We ran HISS on Sc₃Pb (space group Pm3̄m) and found that its theoretical band gap is 0.00 eV.

When Ba₄Se₂BrCl₃ (space group Cm) is calculated with GW (G₀W₀@r²SCAN), the theoretical band gap is 5.02 eV.

We ran HSE06 on Fr2MoCuI6 (space group Fm-3m) (at 1.5 GPa) (remark: not the ground state) and found that its theoretical band gap is 1.42 eV.

When MgZnCd2STe3 (space group Pm) is calculated with HSE06, the theoretical band gap is 1.35 eV.

When YHg2 (space group P6/mmm) is calculated with HSE06, the theoretical band gap is 0.00 eV.

When Al3GaSb3P (space group R3m) is calculated with r²SCAN, the theoretical band gap is 0.70 eV.

When ordered PbGe₀.₅Sn₀.₅ (space group P3m1) ((0001)-plane biaxial strain: -1.6%) is calculated with HSE06, the theoretical band gap is 0.00 eV.

When Mg4CdS5 (space group R3m) is calculated with PBE0+SOC, the theoretical band gap is 4.01 eV.

We ran PBEsol on Pb2Zn3S3Se2 (space group R3m) and found that its theoretical band gap is 0.44 eV.

When Au₅Zn (space group P2/m) is calculated with HSE06, the theoretical band gap is 0.00 eV.

When SbAlB2P4 (space group Pm) is calculated with HSE12s, the theoretical band gap is 0.00 eV.

When LaNi₂As₂ (space group I4/mmm) ((001)-plane biaxial strain: -0.75%) is calculated with HSE06, the theoretical band gap is 0.00 eV.

When Na2CuPS4 (space group I-4) is calculated with HSE06, the theoretical band gap is 3.40 eV.

We ran HSE06 on HfWGa (space group Imma) and found that its theoretical band gap is 0.00 eV.

We ran rVV10 on Pt₂Te₂ClF₃ (space group P1) and found that its theoretical band gap is 1.26 eV.

We ran HSE03 on VAu₄ (space group I4/mmm) ((001)-plane biaxial strain: +1.5%) and found that its theoretical band gap is 0.00 eV.

We ran PBEsol on C11b Ti₂Pd (uniaxial ε_[100] = -2.25%, ε_⊥ = 0) and found that its theoretical band gap is 0.00 eV.

We ran vdW-DF-cx on Mo2IrSi3 (space group P4/mmm) (+2% biaxial strain in the (110) plane) and found that its theoretical band gap is 0.00 eV.

We ran DD-RSH-CAM on SnPbCdO₂Cl₂ (space group Cm) and found that its theoretical band gap is 3.52 eV.

We ran r²SCAN+SOC on VNbN₂ (space group Pmm2) and found that its theoretical band gap is 0.00 eV.

When KIF₂ (space group P6₃/mmc) ((101̄0)-plane biaxial strain: -1.5%) is calculated with GLLB-SC, the theoretical band gap is 3.60 eV.

When monoclinic HfO2 (space group P21/c) (+2% biaxial strain in the (010) plane, other dimensions held) is calculated with PBEsol, the theoretical band gap is 3.99 eV. In the lab, unstrained HfO2 (monoclinic, P21/c) shows a band gap of 5.8 eV.

When α-quartz GeO₂ is calculated with HSE06, the theoretical band gap is 5.48 eV. Experimentally, it has a band gap of 6.6 eV (hexagonal, quartz type).

When Ti₅Fe (space group P4/mmm) is calculated with HSE06, the theoretical band gap is 0.00 eV.